compound  method  remark  result  measured
Cs(110) on a GaP(110) substrate  r2SCAN+rVV10 with HSE06 band edges  this method failed a lab check: a barrier's change between two metals on one substrate  electron barrier 0.932 eV; hole barrier 1.28 eV  Cs on GaP: Schottky barrier for electrons = 0.93 eV (single crystal, (110) face, photoemission spectroscopy), Schottky barrier for holes = 1.34 eV (single crystal, (110) face, photoemission spectroscopy)
NbGe₂(0001) on a BaAl₂O₄(0001) substrate  r2SCAN+rVV10 with HSE06 band edges  this method failed a lab check: a barrier's change between two metals on one substrate  electron barrier 2.15 eV; hole barrier 3.48 eV  -
Zr/GaAs(100) Schottky contact  r2SCAN with HSE06 band edges  this method failed a lab check: a barrier's change between two contacts on one III–V crystal; this method failed a lab check: a barrier's change between two nitrides or other such compounds on Si or Ge  electron barrier 0.0245 eV; hole barrier 1.20 eV  Zr on GaAs: Schottky barrier for electrons = 0.77 eV (film, 1e+16 carriers per cm³, MOCVD-grown GaAs, metal deposited in UHV, I-V)
Al/GaP(100) Schottky contact  r2SCAN with HSE06 band edges  this method failed a lab check: a barrier's change between two contacts on one III–V crystal; this method failed a lab check: a barrier's change between two nitrides or other such compounds on Si or Ge  electron barrier 1.29 eV; hole barrier 0.940 eV  Al on GaP: Schottky barrier for electrons = 1.05 eV (298 K, chemically prepared surface, photoresponse), Schottky barrier for holes = 1.17 eV
Al(100) on a Nd₂S₃(100) substrate  r2SCAN+rVV10 with HSE06 band edges  this method failed a lab check: a barrier's change between two metals on one substrate; 4f levels left out  electron barrier -0.426 eV; hole barrier 1.86 eV  -
Au(111) on CaCO3(10−14) (calcite structure)  r2SCAN+rVV10 with HSE06 band edges  -  electron barrier 4.40 eV  -
ErSb/GaAs(100) Schottky contact  r2SCAN with HSE06 band edges  this method failed a lab check: a barrier's change between two contacts on one III–V crystal; this method failed a lab check: a barrier's change between two nitrides or other such compounds on Si or Ge; 4f levels left out  electron barrier 0.228 eV; hole barrier 0.997 eV  -
Ta/BeTe(110) Schottky contact  r2SCAN with HSE06 band edges  this method failed a lab check: a barrier's change between two contacts on one III–V crystal; this method failed a lab check: a barrier's change between two nitrides or other such compounds on Si or Ge  electron barrier 1.13 eV; hole barrier 1.28 eV  -
single-layer MoS₂ supported on Au(110)  r2SCAN+rVV10 with HSE06 band edges  this method failed a lab check: a barrier's change between two contacts, against spectra  electron barrier 0.480 eV; hole barrier 1.60 eV  -
Pd(110) on a ThOS(001) substrate, fit 2  r2SCAN+rVV10 with HSE06 band edges  this method failed a lab check: a barrier's change between two metals on one substrate  electron barrier 0.0342 eV; hole barrier 1.81 eV  -
Ti₅Se₄(110) on an Al₂TiO₅(011) substrate  r2SCAN+rVV10 with HSE06 band edges  this method failed a lab check: a barrier's change between two metals on one substrate  electron barrier 0.440 eV; hole barrier 4.28 eV  -
Au(111) on a Tb₂O₂Te(103) substrate  r2SCAN+rVV10 with HSE06 band edges  this method failed a lab check: a barrier's change between two metals on one substrate; 4f levels left out  electron barrier 0.978 eV; hole barrier 0.787 eV  -
Pt(100) on a Hg₂GeSe₄(001) substrate  r2SCAN+rVV10 with HSE06 band edges  this method failed a lab check: a barrier's change between two metals on one substrate  electron barrier 0.226 eV; hole barrier 0.894 eV  -
Au(111) on a KLuS₂(0001) substrate  r2SCAN+rVV10 with HSE06 band edges  this method failed a lab check: a barrier's change between two metals on one substrate  electron barrier 3.05 eV; hole barrier 0.235 eV  -
Pm-3m RuAl(111) on C2/c YNbO4(22-1)  r2SCAN+rVV10 with HSE06 band edges  this method failed a lab check: a barrier's change between two metals on one substrate  electron barrier 1.69 eV; hole barrier 3.49 eV  -
V₃S(110) on a MgO(100) substrate  r2SCAN+rVV10 with HSE06 band edges  this method failed a lab check: a barrier's change between two metals on one substrate  electron barrier 2.47 eV; hole barrier 4.23 eV  -
RhGe/SiGe(110) Schottky contact  r2SCAN with HSE06 band edges  -  electron barrier 0.816 eV; hole barrier 0.218 eV  -
I4/mcm W2B(211) on Fm-3m GeTe(100)  r2SCAN+rVV10 with HSE06 band edges  this method failed a lab check: a barrier's change between two metals on one substrate  electron barrier 0.168 eV; hole barrier 0.113 eV  -
MnIr(101) on a TaBO₄(110) substrate  r2SCAN+rVV10 with HSE06 band edges  this method failed a lab check: a barrier's change between two metals on one substrate  electron barrier 1.33 eV; hole barrier 3.96 eV  -
Fm-3m Ag(100) on P-4m2 Si3Ge(210) [diamond structure (310)]  r2SCAN+rVV10 with HSE06 band edges  this method failed a lab check: a barrier's change between two metals on one substrate  electron barrier 0.571 eV; hole barrier 0.254 eV  -
Cmcm SrSn(111) on Fm-3m Rb2S(110)  r2SCAN+rVV10 with HSE06 band edges  this method failed a lab check: a barrier's change between two metals on one substrate  electron barrier 0.527 eV; hole barrier 2.43 eV  -
P63/mmc Zr(10-11) on F-43m CdS(110)  r2SCAN+rVV10 with HSE06 band edges  this method failed a lab check: a barrier's change between two metals on one substrate  electron barrier -0.0428 eV; hole barrier 2.15 eV  -
Pm-3m MgPd(110) on Ima2 Ba2In2O5(100)  r2SCAN+rVV10 with HSE06 band edges  this method failed a lab check: a barrier's change between two metals on one substrate  electron barrier 1.08 eV; hole barrier 1.10 eV  -
Fm-3m NbN(100) on P21/c Ca3WO6(010)  r2SCAN+rVV10 with HSE06 band edges  this method failed a lab check: a barrier's change between two metals on one substrate  electron barrier 0.377 eV; hole barrier 4.24 eV  -
Ni₃Sn₄(100) on a CaSb₂O₆(101̄2) substrate  r2SCAN+rVV10 with HSE06 band edges  this method failed a lab check: a barrier's change between two metals on one substrate  electron barrier 0.628 eV; hole barrier 4.18 eV  -
a-Nd₀.₆Hf₀.₄O₁.₇ deposited on GaN  r2SCAN with hybrid band edges  a learned potential made the glass; this method failed a lab check: barrier for electrons; 4f levels left out  electron barrier 1.75 eV  -
Cr on AlGaAs2(110)  r2SCAN with HSE06 band edges  this method failed a lab check: a barrier's change between two contacts on one III–V crystal; this method failed a lab check: a barrier's change between two nitrides or other such compounds on Si or Ge  electron barrier 0.519 eV; hole barrier 1.22 eV  -
single-layer HfSe₂ supported on V(110)  r2SCAN+rVV10 with HSE06 band edges  the sheet didn't stay whole; this method failed a lab check: a barrier's change between two contacts, against spectra  electron barrier 0.211 eV; hole barrier 0.925 eV  -
Fe₃C(010) on a BaMg₂P₂(0001) substrate, fit 2  r2SCAN+rVV10 with HSE06 band edges  this method failed a lab check: a barrier's change between two metals on one substrate  electron barrier 0.166 eV; hole barrier 1.59 eV  -
W(110)/bixbyite-structured In₂O₃(110)  r2SCAN+rVV10 with HSE06 band edges  -  electron barrier -0.391 eV  -
ZrSi₂/InGaP₂(110) Schottky contact  r2SCAN with HSE06 band edges  this method failed a lab check: a barrier's change between two contacts on one III–V crystal; this method failed a lab check: a barrier's change between two nitrides or other such compounds on Si or Ge  electron barrier 0.703 eV; hole barrier 1.03 eV  -
single-layer GaS supported on PdTe₂  r2SCAN+rVV10 with HSE06 band edges  this method failed a lab check: a barrier's change between two contacts, against spectra  electron barrier 1.11 eV; hole barrier 2.16 eV  -